BaHfPBi [R3m, #160] was studied in PET-MAD-S 1.6 (machine-learned potential), where its bulk elastic modulus equals 56 GPa.